Relaxed structures from a DFT study of Ir on Ga's site in GaAl7N8 (Cm)

They can include metastable forms and reference structures, such as a clean host or a free molecule. Learned potentials proposed many of the starting structures, and made any amorphous part.

A periodic cell (Al28Ga3IrN32, atomic moments summing to 1.6 μB), relaxed in r2SCAN with forces of up to 0.29 eV/Å left:
64
Lattice="-5.0094 -6.2314 -5.3961 5.0094 -6.2314 5.3961 -5.0098 -6.2314 5.3975" pbc="T T T"
Al -5.019 -7.803 -2.654
N -4.378 -9.362 -1.821
Al -2.49 -9.347 -1.799
N -4.413 -6.23 -1.799
Al -2.51 -6.229 -1.804
Al -2.489 -3.112 -1.799
Al -5.032 -12.461 0.001
Ga -5.008 -9.36 -0.004
N -6.957 -9.343 -0.005
N -1.903 -9.342 0
Al -4.995 -6.23 0.004
N -1.96 -6.23 -0.003
Ga -0.008 -6.23 -0.005
N -1.903 -3.118 0
Al -7.51 -10.869 0.932
N -4.394 -10.949 0.921
Al -2.488 -10.889 0.913
N -4.394 -7.774 0.895
Al -2.504 -7.792 0.899
N 0.618 -7.797 0.916
Al -2.504 -4.668 0.899
N 0.618 -4.663 0.916
N 0.637 -10.721 1.019
N 0.637 -1.739 1.019
N -6.891 -14.015 2.712
Al -4.993 -14.011 2.705
N -1.903 -14.024 2.711
N -6.891 -10.907 2.712
Al -4.993 -10.912 2.705
N -1.902 -10.897 2.711
Al -0.009 -10.887 2.742
Al -5.019 -7.815 2.666
N -1.882 -7.799 2.69
Al 0.016 -7.792 2.694
N -1.882 -4.66 2.69
Al 0.016 -4.667 2.694
N -4.352 -6.23 3.351
Al -2.475 -6.23 3.542
N -4.414 -15.574 3.591
Al -2.511 -15.582 3.593
N -4.379 -12.461 3.563
Al -2.488 -12.461 3.6
N -4.413 -9.349 3.592
Al -2.511 -9.34 3.593
N 0.632 -9.329 3.575
N 0.589 -6.23 3.605
Al 2.505 -6.23 3.573
Al -5.013 -15.546 5.391
N -1.892 -12.461 5.397
Al -5.014 -9.376 5.391
N -1.948 -9.348 5.392
Ga 0.002 -9.331 5.392
Ir -4.894 -6.23 5.361
N -1.992 -6.23 5.396
N 3.051 -6.23 5.391
Al -2.503 -14.011 6.292
Al -2.503 -10.911 6.292
N 0.615 -10.917 6.291
Al -2.501 -7.822 6.328
Al 2.521 -7.802 6.309
N 0.615 -7.742 6.317
N -1.904 -14.021 8.087
N -1.904 -10.901 8.088
Al -0.01 -10.876 8.062

A periodic cell (Al28Ga3IrN32, charge +2), relaxed in r2SCAN with forces of up to 0.27 eV/Å left:
64
Lattice="-5.0094 -6.2314 -5.3961 5.0094 -6.2314 5.3961 -5.0098 -6.2314 5.3975" pbc="T T T"
Al -5.041 -7.801 -2.624
Al -7.52 -9.357 -1.801
N -4.379 -9.352 -1.841
Al -2.491 -9.347 -1.803
N -4.414 -6.235 -1.807
Al -2.503 -6.235 -1.801
Al -2.491 -3.122 -1.802
Ga -5.001 -9.353 -0.006
N -6.956 -9.346 -0.003
N -1.907 -9.345 -0.001
Al -0.028 -9.281 -0.03
Al -5.004 -6.235 0.004
N -1.953 -6.234 -0.003
Ga -0.006 -6.235 -0.002
Al -0.029 -3.19 -0.031
N -1.908 -3.123 0
Al -7.442 -10.878 0.926
N -4.387 -10.949 0.914
Al -2.497 -10.873 0.924
N 0.623 -10.835 0.941
N -4.39 -7.76 0.917
Al -2.499 -7.787 0.902
N 0.621 -7.822 0.926
Al -2.5 -4.682 0.903
N 0.62 -4.648 0.926
N 0.623 -1.635 0.941
N -6.896 -14.021 2.706
Al -4.992 -14.01 2.705
N -1.905 -14.029 2.708
N -6.896 -10.911 2.707
Al -4.992 -10.923 2.704
N -1.904 -10.902 2.708
Al -5.04 -7.851 2.657
N -1.89 -7.801 2.697
Al 0.013 -7.797 2.701
N -1.89 -4.67 2.698
Al 0.012 -4.673 2.701
Al -0.031 -10.9 2.771
N -4.374 -6.235 3.516
N -4.417 -15.584 3.596
N -4.382 -12.466 3.566
Al -2.496 -12.466 3.605
N -4.417 -9.349 3.595
Al -2.511 -9.345 3.595
N 0.63 -9.349 3.556
Al -2.418 -6.236 3.558
N 0.598 -6.235 3.609
Al 2.499 -6.235 3.555
N -1.896 -12.467 5.398
N -1.946 -9.356 5.393
Ga 0.008 -9.349 5.39
Ir -4.851 -6.234 5.398
N -1.971 -6.236 5.4
Al -0.004 -6.235 5.397
N 3.13 -6.235 5.397
Al -2.498 -14.015 6.292
Al -2.498 -10.919 6.293
N 0.619 -10.941 6.314
Al -2.433 -7.825 6.322
N 0.62 -7.752 6.311
Al 2.51 -7.827 6.321
N -1.903 -14.025 8.095
N -1.903 -10.908 8.095
Al -0.031 -10.85 8.054

A periodic cell (Al28Ga3IrN32, charge +4, atomic moments summing to 1.6 μB), relaxed in r2SCAN with forces of up to 0.28 eV/Å left:
64
Lattice="-5.0094 -6.2314 -5.3961 5.0094 -6.2314 5.3961 -5.0098 -6.2314 5.3975" pbc="T T T"
Al -5.044 -7.792 -2.586
N -4.384 -9.349 -1.844
Al -2.497 -9.341 -1.806
N -4.409 -6.23 -1.804
Al -2.5 -6.23 -1.799
Al -2.497 -3.117 -1.807
Ir -9.926 -12.461 0.001
N -6.948 -12.46 0.003
N -6.966 -9.343 -0.003
Ga -5.004 -9.345 -0.011
N -1.904 -9.342 -0.004
N -1.949 -6.229 -0.005
Ga -0.007 -6.231 -0.002
N -1.904 -3.118 -0.004
Al -7.39 -10.884 0.917
N -4.39 -10.943 0.911
N 0.598 -10.886 0.901
N -4.393 -7.753 0.918
Al -2.501 -7.772 0.9
N 0.618 -7.821 0.931
Al -2.501 -4.686 0.901
N 0.618 -4.639 0.93
N 0.598 -1.573 0.901
Al -2.525 -10.816 0.951
Al -5.046 -7.885 2.639
N -6.909 -14.017 2.699
Al -4.997 -13.996 2.704
N -1.899 -14.021 2.702
N -6.909 -10.905 2.701
Al -4.998 -10.926 2.703
N -1.899 -10.901 2.702
N -1.906 -7.793 2.698
Al 0.005 -7.795 2.698
N -1.906 -4.667 2.699
Al 0.005 -4.664 2.698
Al -0.035 -10.899 2.809
Al 2.47 -6.229 3.493
N -4.414 -15.57 3.591
Al -2.511 -15.583 3.595
N -4.388 -12.461 3.568
Al -2.503 -12.461 3.607
N -4.415 -9.353 3.591
Al -2.511 -9.339 3.596
N 0.625 -9.342 3.552
N -4.403 -6.23 3.588
Al -2.366 -6.23 3.572
N 0.594 -6.229 3.604
Al -5.044 -15.474 5.342
Al -5.044 -9.448 5.343
N -1.901 -12.461 5.395
Al -0.002 -12.461 5.403
N -1.958 -9.348 5.394
Ga 0.005 -9.346 5.385
Al 0.01 -6.23 5.392
N 3.182 -6.23 5.393
Al -2.5 -14.007 6.285
Al -2.501 -10.916 6.285
N 0.616 -10.938 6.314
Al 2.484 -7.876 6.348
Al -2.381 -7.806 6.313
N 0.619 -7.749 6.308
Al -0.037 -10.807 8.036
N -1.9 -14.018 8.096
N -1.9 -10.903 8.096

A periodic cell (Al28Ga3IrN32, charge -2, atomic moments summing to 1.6 μB), relaxed in r2SCAN with forces of up to 0.30 eV/Å left:
64
Lattice="-5.0094 -6.2314 -5.3961 5.0094 -6.2314 5.3961 -5.0098 -6.2314 5.3975" pbc="T T T"
Al -4.986 -7.769 -2.738
Al -7.512 -9.358 -1.8
N -4.37 -9.341 -1.838
Al -2.48 -9.345 -1.804
N -4.408 -6.23 -1.787
Al -2.506 -6.229 -1.802
Al -2.481 -3.115 -1.804
N -6.793 -12.461 0.003
N -6.939 -9.341 -0.015
Ga -5.004 -9.324 -0.005
N -1.902 -9.327 0.005
Al -4.996 -6.229 0.01
N -1.948 -6.23 0.001
N -1.903 -3.132 0.006
Al -7.448 -10.929 0.897
Al -2.516 -10.872 0.919
Al -2.5 -7.783 0.912
N 0.62 -7.826 0.892
N -4.39 -7.748 0.925
Al -2.5 -4.677 0.913
N 0.62 -4.634 0.892
N -4.424 -10.871 0.959
N 0.742 -10.815 0.967
N 0.738 -1.643 0.965
N -6.883 -14.012 2.726
Al -5 -14.033 2.722
N -1.894 -14.034 2.715
N -6.881 -10.911 2.726
Al -4.998 -10.89 2.721
N -1.891 -10.886 2.714
Al 0.025 -10.922 2.658
Al -4.988 -7.751 2.745
N -1.87 -7.808 2.689
Al 0.014 -7.808 2.673
N -1.869 -4.652 2.689
Al 0.015 -4.651 2.673
N -4.25 -6.231 3.48
N 0.562 -6.23 3.51
Al 2.482 -6.231 3.542
N -4.403 -15.585 3.601
N -4.367 -12.462 3.554
Al -2.473 -12.459 3.586
N -4.404 -9.337 3.601
Al -2.504 -9.334 3.597
N 0.639 -9.348 3.559
Al -2.419 -6.229 3.616
Al -4.989 -15.647 5.4
Ga -5.005 -12.461 5.391
N -1.898 -12.461 5.395
Ga 0.003 -9.367 5.392
Al -4.99 -9.277 5.401
N -1.932 -9.348 5.382
Al 0.169 -6.23 5.395
N 2.495 -6.233 5.382
Ir 4.533 -6.226 5.381
Al -2.5 -14.032 6.282
Al -2.5 -10.89 6.283
N 0.619 -10.942 6.321
Al -2.441 -7.76 6.293
Al 2.491 -7.822 6.317
N 0.584 -7.821 6.356
N -1.897 -14.025 8.068
N -1.897 -10.898 8.069
Al 0.022 -10.941 8.143

A periodic cell (Al28Ga3IrN32, charge -4), relaxed in r2SCAN with forces of up to 0.14 eV/Å left:
64
Lattice="-5.0094 -6.2314 -5.3961 5.0094 -6.2314 5.3961 -5.0098 -6.2314 5.3975" pbc="T T T"
Al -4.993 -7.787 -2.715
Al -7.519 -9.381 -1.822
N -4.391 -9.343 -1.797
Al -2.514 -9.343 -1.813
N -4.432 -6.241 -1.754
Al -2.532 -6.242 -1.789
Al -2.515 -3.14 -1.814
N -6.746 -12.473 0.023
Al -0.02 -9.482 -0.014
N -6.962 -9.372 -0.042
Ga -5.031 -9.325 0.029
N -1.942 -9.321 0.002
N -1.991 -6.242 0.015
Ga -0.033 -6.239 -0.015
N -1.945 -3.163 0.001
Al -0.023 -2.991 -0.019
N -2.525 -12.466 0.075
N 0.579 -7.84 0.844
N 0.579 -4.638 0.842
Al -7.49 -10.949 0.895
Al -2.507 -10.882 0.912
Al -2.545 -7.792 0.945
Al -2.544 -4.69 0.945
N -4.429 -10.861 0.976
N 0.725 -10.761 1.037
N -4.439 -7.76 0.972
N 0.732 -1.722 1.04
Al -5.011 -14.054 2.719
N -6.892 -14.005 2.735
N -1.893 -14.042 2.71
N -6.896 -10.941 2.733
Al -5.014 -10.892 2.72
N -1.894 -10.903 2.71
Al 0.015 -10.927 2.681
N -1.804 -7.843 2.676
Al 0.072 -7.829 2.658
Al 0.073 -4.652 2.656
N -1.804 -4.64 2.675
Al -5.077 -7.704 2.893
N -4.033 -6.243 3.335
N -4.385 -12.473 3.543
N 0.595 -6.241 3.502
N -4.404 -15.585 3.598
Al -2.49 -12.473 3.569
N -4.401 -9.363 3.596
N 0.617 -9.371 3.598
Al -2.509 -9.333 3.577
Al -2.278 -6.241 3.605
Al 2.623 -6.241 3.594
N -1.931 -12.472 5.377
Ga -0.018 -9.39 5.427
N -1.95 -9.341 5.356
Al 0.275 -6.241 5.402
Al -0.016 -12.473 5.454
Al -2.552 -14.063 6.24
Al -2.551 -10.88 6.241
Al -2.476 -7.765 6.293
Al 2.513 -7.823 6.302
N 0.572 -10.955 6.37
N 0.585 -7.852 6.371
N -1.999 -14.1 7.996
N -1.996 -10.846 7.998
Al -0.066 -11.014 8.289
Ir -0.382 -12.487 10.371

A periodic cell (Al28Ga3IrN32, charge -1, atomic moments summing to 2.4 μB), relaxed in r2SCAN:
64
Lattice="-5.0094 -6.2314 -5.3961 5.0094 -6.2314 5.3961 -5.0098 -6.2314 5.3975" pbc="T T T"
Al -4.995 -7.787 -2.7
N -4.375 -9.352 -1.829
Al -7.516 -9.349 -1.804
Al -2.484 -9.347 -1.801
N -4.414 -6.23 -1.788
Al -2.512 -6.23 -1.799
Al -2.484 -3.112 -1.801
N -6.862 -12.461 0.002
N -6.953 -9.343 -0.011
Ga -5.012 -9.342 -0.005
N -1.9 -9.342 0.004
Al -4.997 -6.23 0.011
N -1.956 -6.23 0.003
N -1.9 -3.118 0.004
Al -7.481 -10.911 0.908
N -4.417 -10.908 0.943
Al -2.519 -10.886 0.912
N -4.393 -7.765 0.912
Al -2.501 -7.791 0.909
N 0.619 -7.813 0.901
Al -2.501 -4.668 0.909
N 0.618 -4.647 0.901
N 0.695 -10.765 0.993
N 0.695 -1.695 0.993
N -6.892 -14.011 2.72
Al -5.004 -14.022 2.713
N -1.894 -14.026 2.704
N -6.892 -10.911 2.72
Al -5.003 -10.901 2.713
N -1.894 -10.896 2.704
Al 0.014 -10.904 2.696
Al -4.998 -7.779 2.706
N -1.876 -7.806 2.693
Al 0.012 -7.801 2.681
N -1.876 -4.653 2.693
Al 0.012 -4.659 2.681
N -4.286 -6.23 3.405
N -4.408 -15.577 3.595
N -4.373 -12.461 3.556
Al -2.477 -12.461 3.591
N -4.408 -9.345 3.596
Al -2.506 -9.342 3.592
N 0.634 -9.339 3.567
Al -2.443 -6.23 3.591
N 0.57 -6.23 3.553
Al 2.481 -6.23 3.572
Al -4.997 -15.6 5.399
Ga -5.012 -12.462 5.392
N -1.896 -12.461 5.396
Al -4.997 -9.323 5.399
N -1.944 -9.348 5.385
Ga -0.002 -9.349 5.391
Al 0.072 -6.23 5.395
N 2.76 -6.23 5.395
Ir 4.854 -6.23 5.358
Al -2.501 -14.021 6.29
Al -2.501 -10.9 6.29
N 0.617 -10.926 6.308
Al -2.471 -7.78 6.305
N 0.592 -7.783 6.339
Al 2.49 -7.805 6.308
N -1.898 -14.018 8.084
N -1.898 -10.905 8.084
Al 0.012 -10.912 8.102

A periodic cell (Al28Ga3IrN32, charge +1, atomic moments summing to 0.8 μB), relaxed in r2SCAN with forces of up to 0.25 eV/Å left:
64
Lattice="-5.0094 -6.2314 -5.3961 5.0094 -6.2314 5.3961 -5.0098 -6.2314 5.3975" pbc="T T T"
Al -5.033 -7.79 -2.629
N -4.38 -9.353 -1.833
Al -2.49 -9.345 -1.799
N -4.413 -6.23 -1.789
Al -2.507 -6.229 -1.797
Al -2.49 -3.114 -1.799
N -6.965 -9.35 0
Ga -5.008 -9.362 -0.008
N -1.902 -9.349 0.001
Al -0.014 -9.315 -0.008
Al -5 -6.23 0.007
N -1.956 -6.23 0.002
Ga -0.009 -6.23 0
N -1.902 -3.11 0.001
Al -0.014 -3.145 -0.008
N -4.39 -10.951 0.92
Al -7.485 -10.88 0.939
Al -2.487 -10.889 0.917
N -4.392 -7.774 0.894
Al -2.501 -7.793 0.897
N 0.618 -7.816 0.922
Al -2.5 -4.667 0.897
N 0.618 -4.644 0.922
N 0.62 -10.82 1.007
N 0.621 -1.64 1.007
Al -5.037 -7.834 2.639
N -6.891 -14.015 2.714
Al -4.992 -14.009 2.711
N -1.909 -14.024 2.715
N -6.891 -10.907 2.714
Al -4.992 -10.913 2.711
N -1.91 -10.899 2.715
N -1.886 -7.8 2.69
Al 0.013 -7.794 2.698
N -1.886 -4.659 2.69
Al 0.013 -4.666 2.698
Al -0.024 -10.901 2.767
N -4.368 -6.23 3.373
Al -2.448 -6.23 3.532
N -4.419 -15.588 3.597
Al -2.514 -15.586 3.595
N -4.382 -12.461 3.57
Al -2.495 -12.461 3.607
N -4.419 -9.335 3.597
Al -2.514 -9.337 3.595
N 0.629 -9.338 3.563
N 0.592 -6.23 3.605
Al 2.503 -6.229 3.563
Ir -4.835 -6.23 5.315
N -1.896 -12.461 5.402
N -1.956 -9.34 5.396
Ga 0.001 -9.329 5.388
N -1.993 -6.23 5.388
Al -0.016 -6.23 5.396
N 3.11 -6.229 5.38
Al -2.504 -14.014 6.291
Al -2.503 -10.909 6.291
N 0.618 -10.917 6.29
Al -2.476 -7.811 6.335
Al 2.522 -7.802 6.314
N 0.62 -7.74 6.317
Al -0.028 -10.857 8.035
N -1.908 -14.022 8.087
N -1.908 -10.9 8.086

A periodic cell (Al28Ga3IrN32, charge +3, atomic moments summing to 0.8 μB), relaxed in r2SCAN with forces of up to 0.27 eV/Å left:
64
Lattice="-5.0094 -6.2314 -5.3961 5.0094 -6.2314 5.3961 -5.0098 -6.2314 5.3975" pbc="T T T"
Al -5.037 -7.802 -2.6
Al -7.52 -9.361 -1.802
N -4.381 -9.355 -1.841
Al -2.494 -9.351 -1.806
N -4.411 -6.235 -1.809
Al -2.501 -6.235 -1.798
Al -2.493 -3.119 -1.806
Ir -9.891 -12.467 0.041
N -6.958 -12.466 0.011
N -6.962 -9.348 -0.003
Ga -5 -9.349 -0.004
N -1.909 -9.347 -0.002
Al -5.008 -6.235 0.008
N -1.951 -6.235 -0.004
Ga -0.007 -6.234 -0.004
N -1.909 -3.123 -0.002
Al -7.407 -10.884 0.924
N -4.386 -10.949 0.911
Al -2.511 -10.85 0.943
N 0.603 -10.849 0.904
N -4.392 -7.756 0.923
Al -2.501 -7.782 0.905
N 0.619 -7.823 0.926
Al -2.501 -4.689 0.906
N 0.619 -4.646 0.926
N 0.603 -1.621 0.904
N -6.904 -14.022 2.705
Al -4.996 -14.006 2.701
N -1.896 -14.03 2.706
N -6.903 -10.91 2.705
Al -4.995 -10.926 2.701
N -1.896 -10.903 2.706
Al -5.044 -7.858 2.658
N -1.894 -7.796 2.699
Al 0.009 -7.796 2.699
N -1.894 -4.673 2.699
Al 0.009 -4.675 2.699
Al -0.028 -10.899 2.797
Al 2.494 -6.235 3.528
N -4.415 -15.578 3.588
N -4.384 -12.466 3.564
Al -2.498 -12.466 3.607
N -4.415 -9.354 3.588
Al -2.51 -9.34 3.594
N 0.628 -9.346 3.556
N -4.369 -6.235 3.571
Al -2.4 -6.235 3.572
N 0.602 -6.235 3.605
Al -5.046 -15.486 5.345
Al -5.046 -9.447 5.344
N -1.897 -12.466 5.395
N -1.953 -9.353 5.393
Ga 0.01 -9.352 5.392
Al 0.008 -6.235 5.391
N 3.162 -6.235 5.391
Al -2.5 -14.013 6.29
Al -2.5 -10.92 6.29
N 0.617 -10.945 6.32
Al 2.499 -7.852 6.339
Al -2.397 -7.817 6.32
N 0.624 -7.752 6.308
N -1.902 -14.024 8.093
N -1.902 -10.909 8.093
Al -0.035 -10.843 8.054

A periodic cell (Al28Ga3IrN32, charge -3, atomic moments summing to 0.8 μB), relaxed in r2SCAN with forces of up to 0.11 eV/Å left:
64
Lattice="-5.0094 -6.2314 -5.3961 5.0094 -6.2314 5.3961 -5.0098 -6.2314 5.3975" pbc="T T T"
Al -4.983 -7.761 -2.658
Al -7.491 -9.34 -1.799
N -4.352 -9.32 -1.791
Al -2.474 -9.316 -1.786
Al -2.506 -6.207 -1.778
Al -2.484 -3.103 -1.801
N -4.404 -6.203 -1.745
N -6.803 -12.432 0.017
Al -4.87 -12.44 0.003
N -6.936 -9.337 -0.016
Ga -4.997 -9.326 0.028
N -1.892 -9.314 0.02
N -1.96 -6.207 0.026
Ga 0 -6.183 0
N -1.915 -3.112 0.011
N -2.193 -12.448 0.106
Al -4.986 -6.208 0.06
Al -7.505 -10.895 0.915
Al -2.471 -10.87 0.938
N -4.401 -7.761 0.944
Al -2.506 -7.769 0.947
N 0.617 -7.777 0.873
Al -2.504 -4.645 0.941
N 0.617 -4.585 0.87
N -4.378 -10.892 0.955
N 0.711 -10.72 1.037
N 0.687 -1.645 1.07
N -6.875 -13.978 2.737
Al -4.988 -14 2.724
N -1.877 -14.008 2.736
N -6.871 -10.907 2.733
Al -4.983 -10.888 2.713
N -1.861 -10.872 2.733
Al 0.042 -10.882 2.701
N -1.793 -7.796 2.699
Al 0.094 -7.774 2.681
N -1.785 -4.605 2.692
Al 0.096 -4.623 2.678
Al -5.027 -7.733 2.831
N -4.069 -6.169 3.162
N -4.382 -15.539 3.604
N -4.357 -12.444 3.563
Al -2.462 -12.434 3.598
N -4.36 -9.37 3.577
Al -2.477 -9.31 3.596
N 0.644 -9.32 3.596
Al -2.322 -6.196 3.585
N 0.652 -6.201 3.564
Al 2.673 -6.226 3.642
Ir -5.116 -6.369 4.906
Al -4.982 -15.623 5.412
N -1.892 -12.431 5.403
N -1.941 -9.296 5.393
Ga 0.002 -9.314 5.407
Al -5.008 -9.176 5.364
Al -2.511 -14.013 6.268
Al -2.513 -10.855 6.281
N 0.606 -10.878 6.322
Al 2.526 -7.789 6.33
Al -2.498 -7.73 6.316
N 0.618 -7.763 6.36
N -1.95 -14.055 8.027
N -1.922 -10.839 8.054
Al -0.004 -10.895 8.166

A periodic cell (Al28Ga3IrN32, charge -3, atomic moments summing to 0.8 μB), relaxed in r2SCAN with forces of up to 0.11 eV/Å left:
64
Lattice="-5.0094 -6.2314 -5.3961 5.0094 -6.2314 5.3961 -5.0098 -6.2314 5.3975" pbc="T T T"
Al -5.026 -7.776 -2.67
N -4.405 -9.362 -1.761
Al -2.511 -9.332 -1.79
Al -2.514 -6.249 -1.781
Al -2.519 -3.143 -1.801
N -4.415 -6.239 -1.737
N -6.832 -12.463 0.015
N -6.971 -9.359 0.009
Al 0.001 -9.385 0.022
N -1.917 -9.325 0.019
N -1.983 -6.257 0.027
Ga -0.027 -6.228 0.006
N -1.98 -3.211 -0.007
Al -0.046 -2.993 -0.028
Ga -5.03 -9.348 0.053
Al -5.02 -6.243 0.059
Ir -0.107 -0.526 0.071
Al -7.54 -10.934 0.915
Al -2.503 -10.889 0.907
Al -2.546 -7.801 0.944
N 0.595 -7.811 0.901
Al -2.536 -4.699 0.934
N 0.577 -4.649 0.887
N -4.408 -10.926 0.955
N 0.673 -10.752 0.996
N -4.434 -7.77 0.988
N 0.87 -1.924 1.204
Al -4.953 -14.025 2.712
N -6.9 -10.939 2.722
Al -5.008 -10.927 2.713
N -1.894 -10.917 2.709
Al 0.01 -10.944 2.665
N -1.901 -7.805 2.718
Al -0.007 -7.806 2.684
N -1.893 -4.667 2.713
Al -0.002 -4.646 2.68
N -6.831 -14.009 2.755
N -1.927 -14.047 2.754
Al -5.043 -7.764 2.882
N -4.338 -6.159 3.417
N 0.559 -6.231 3.535
N -4.421 -15.581 3.611
Al -2.525 -15.599 3.611
N -4.373 -12.469 3.575
Al -2.486 -12.47 3.605
N -4.384 -9.415 3.576
Al -2.505 -9.364 3.6
N 0.607 -9.352 3.557
Al -2.509 -6.23 3.63
Al 2.473 -6.222 3.553
N 2.795 -6.143 5.32
N -1.922 -12.46 5.418
N -1.9 -9.355 5.377
Ga 0.043 -9.342 5.395
Al 0.108 -6.234 5.388
Al 2.665 -7.756 6.248
Al -2.525 -14.037 6.3
Al -2.544 -10.873 6.284
N 0.588 -10.93 6.326
Al -2.4 -7.794 6.33
N 0.658 -7.773 6.336
N -1.947 -14.038 8.085
N -1.929 -10.879 8.071
Al -0.023 -10.893 8.107

A periodic cell (Al28Ga3IrN32, charge -4), relaxed in r2SCAN with forces of up to 0.24 eV/Å left:
64
Lattice="-5.0094 -6.2314 -5.3961 5.0094 -6.2314 5.3961 -5.0098 -6.2314 5.3975" pbc="T T T"
Al -5.041 -7.723 -2.796
N -4.411 -9.312 -1.835
Al -2.525 -9.335 -1.808
N -4.444 -6.224 -1.77
Al -2.543 -6.237 -1.797
N -6.773 -12.453 0.003
Al -4.753 -12.444 -0.009
N -2.623 -12.367 0.009
N -6.989 -9.35 -0.026
Al -0.029 -9.423 -0.004
Ga -5.054 -9.301 0
N -1.95 -9.313 0.008
N -1.999 -6.24 0.009
Ga -0.042 -6.196 -0.011
N -1.998 -3.19 -0.006
Al -0.076 -2.91 -0.038
Al -7.518 -10.937 0.887
Al -2.56 -10.844 0.927
Al -2.564 -7.781 0.935
N 0.57 -7.808 0.854
Al -2.561 -4.692 0.931
N 0.569 -4.589 0.853
N -4.476 -10.83 0.973
N 0.687 -10.76 0.989
N -4.453 -7.746 0.963
N 0.829 -1.7 1.016
Al -0.019 -10.932 2.642
N -6.877 -14.006 2.742
Al -4.996 -14.036 2.713
N -1.945 -14.044 2.743
N -6.925 -10.927 2.721
Al -5.042 -10.88 2.72
N -1.927 -10.885 2.714
N -1.863 -7.823 2.683
Al 0.018 -7.804 2.655
N -1.865 -4.643 2.682
Al 0.017 -4.631 2.651
Al -5.08 -7.722 2.877
N -4.162 -6.222 3.386
N -4.403 -12.452 3.548
N 0.56 -6.221 3.476
N -4.433 -15.59 3.602
Al -2.537 -15.602 3.588
Al -2.512 -12.461 3.575
N -4.416 -9.358 3.59
N 0.593 -9.355 3.558
Al 2.472 -9.362 3.583
Al -2.528 -9.329 3.596
Al -2.38 -6.231 3.608
Al 2.556 -6.229 3.593
Ir 4.514 -6.486 5.253
N -1.945 -12.451 5.385
Al -0.03 -12.464 5.431
Ga 0.011 -9.364 5.403
N -1.924 -9.348 5.364
Al -2.557 -14.034 6.255
Al -2.553 -10.865 6.266
N 0.562 -10.948 6.348
Al -2.398 -7.763 6.294
Al 2.589 -7.755 6.267
N 0.599 -7.822 6.358
N -1.988 -14.059 8.023
N -1.953 -10.87 8.041
Al -0.037 -10.976 8.207

A periodic cell (Al28Ga3IrN32, charge -4), relaxed in r2SCAN with forces of up to 0.29 eV/Å left:
64
Lattice="-5.0094 -6.2314 -5.3961 5.0094 -6.2314 5.3961 -5.0098 -6.2314 5.3975" pbc="T T T"
Al -5.022 -7.726 -2.775
Al -7.527 -9.363 -1.798
N -4.397 -9.322 -1.841
Al -2.513 -9.332 -1.808
N -4.418 -6.23 -1.759
Al -2.519 -6.228 -1.79
Al -2.512 -3.126 -1.807
N -6.755 -12.462 0.006
Al -0.034 -9.506 -0.019
N -6.936 -9.345 -0.024
Ga -4.999 -9.319 0.005
N -1.953 -9.293 0.003
N -1.978 -6.228 0.017
Ga -0.022 -6.234 -0.002
N -1.948 -3.16 0.004
Al -0.029 -2.969 -0.015
Al -7.423 -10.93 0.9
Al -2.436 -10.919 0.886
N 0.584 -7.852 0.857
Al -2.543 -7.779 0.934
Al -2.543 -4.678 0.934
N 0.584 -4.615 0.857
N -4.414 -10.849 0.972
N 0.797 -10.771 1.004
N -4.431 -7.743 0.961
N 0.781 -1.69 1.002
Al -0.014 -10.97 2.615
N -6.879 -14.001 2.737
Al -4.996 -14.041 2.72
N -1.922 -14.041 2.735
N -6.874 -10.919 2.74
Al -4.991 -10.882 2.72
N -1.924 -10.879 2.738
N -1.862 -7.816 2.688
Al 0.02 -7.821 2.654
N -1.862 -4.642 2.688
Al 0.02 -4.641 2.654
Al -5.04 -7.721 2.83
N -4.181 -6.23 3.421
N 0.56 -6.23 3.459
N -4.409 -15.585 3.6
N -4.383 -12.462 3.557
Al -2.493 -12.46 3.583
N 0.613 -9.371 3.555
N -4.411 -9.335 3.602
Al -2.519 -9.325 3.597
Al -2.386 -6.229 3.617
Al 2.544 -6.229 3.568
N -1.928 -12.462 5.394
Al -0.012 -12.461 5.434
Ga 0.005 -9.374 5.4
N -1.932 -9.344 5.372
Al 0.28 -6.231 5.387
N 2.349 -6.238 5.361
Ir 4.5 -6.199 5.363
Al -2.539 -14.05 6.264
Al -2.539 -10.875 6.263
Al -2.427 -7.759 6.295
Al 2.561 -7.778 6.287
N 0.578 -10.947 6.357
N 0.59 -7.846 6.37
N -1.946 -14.05 8.038
N -1.949 -10.871 8.036
Al -0.034 -10.969 8.232

A periodic cell (Al28Ga3IrN32, charge -3, atomic moments summing to 0.8 μB), relaxed in r2SCAN with forces of up to 0.31 eV/Å left:
64
Lattice="-5.0094 -6.2314 -5.3961 5.0094 -6.2314 5.3961 -5.0098 -6.2314 5.3975" pbc="T T T"
Al -5.029 -7.71 -2.78
N -4.383 -9.323 -1.858
Al -7.528 -9.373 -1.782
Al -2.492 -9.338 -1.804
N -4.397 -6.23 -1.766
Al -2.502 -6.23 -1.794
Al -2.492 -3.121 -1.804
N -6.928 -9.349 -0.007
Ga -4.989 -9.335 -0.018
N -1.907 -9.329 0.007
Al -4.996 -6.23 0.015
N -1.953 -6.23 0.013
Ga -0.001 -6.23 0
N -1.907 -3.131 0.007
Ir -0.498 -12.462 0.222
Al -7.415 -10.936 0.904
Al -2.453 -10.923 0.923
N -4.396 -7.76 0.911
Al -2.509 -7.791 0.917
N 0.616 -7.839 0.878
Al -2.51 -4.668 0.917
N 0.616 -4.621 0.878
N -4.398 -10.871 0.963
N 0.793 -10.803 0.982
N 0.794 -1.657 0.981
Al -0.019 -10.982 2.616
N -6.861 -14.007 2.736
Al -4.979 -14.037 2.723
N -6.861 -10.916 2.737
Al -4.98 -10.885 2.723
N -1.879 -7.81 2.691
Al 0.003 -7.822 2.659
Al -4.995 -7.745 2.731
N -1.879 -4.649 2.691
Al 0.002 -4.638 2.659
N -1.933 -14.053 2.767
N -1.933 -10.869 2.767
N -4.268 -6.23 3.402
N 0.626 -9.368 3.538
N 0.541 -6.23 3.462
Al 2.464 -6.23 3.497
N -4.414 -15.6 3.604
N -4.372 -12.461 3.564
Al -2.483 -12.461 3.604
N -4.414 -9.322 3.604
Al -2.518 -9.318 3.614
Al -2.454 -6.23 3.612
N 2.448 -6.229 5.287
Al -4.997 -15.682 5.4
N -1.902 -12.461 5.409
Ga 0.02 -9.356 5.378
N -1.919 -9.341 5.389
Al -4.998 -9.24 5.4
N -1.759 -6.229 5.388
Al 0.235 -6.229 5.376
Al -2.503 -14.043 6.28
Al -2.503 -10.88 6.28
N 0.613 -10.931 6.308
Al -2.405 -7.754 6.3
Al 2.556 -7.768 6.319
N 0.611 -7.82 6.359
N -1.903 -14.033 8.062
N -1.903 -10.89 8.062
Al 0.014 -10.946 8.128
